DFT results

| Formula | Symmetry | Case | Method | Result |
|---|---|---|---|---|
| Rb2TiPdAs2 (rubidium titanium palladium arsenide) | P-4m2, No. 115 | - | r2SCAN+rVV10 | formation enthalpy -0.73 eV atom⁻¹ |
| BiGaSe3 | Cm | - | DFT-HSE06 | theoretical band gap 2.04 eV |
| InSeCl (indium selenide chloride) | P3m1, No. 156 | - | r2SCAN+rVV10 | net magnetic moment μ 0.00 μB per atom |
| NdPt2Ge2 (neodymium platinum germanide) | I4/mmm, No. 139 | - | r2SCAN+rVV10 | formation enthalpy -0.91 eV atom⁻¹ |
| NbSi (niobium silicide) | Cmcm, No. 63 | wavelength: 1550, thickness: 10 | PBEsol, from the optical spectrum | plasma frequency of the conduction electrons 5.40 eV |
| Li4InB2 (lithium indium boride) | P-3m1, No. 164 | - | a learned potential, on a structure that the potential relaxed and DFT didn't | MLIP-relaxed volume (no DFT relaxation) 15.08 Å3/atom; MLFF formation energy E_form of the MLFF-optimised structure without DFT re-optimisation -0.121 eV atom⁻¹; MLP-predicted formation energy with respect to competing phases for a structure relaxed by the MLP only, without DFT 137 meV per atom |
| VO2(OH) | Cc | - | derived from perturbation theory for the dielectric response (r2SCAN) | greatest of the three principal refractive indices 2.58; largest principal Born effective charge of V 7.45 e |
| SrAu2Zn3 intermetallic | P6/mmm, No. 191 | - | DFT-PBEsol | atomic volume 19.0 Å3/atom |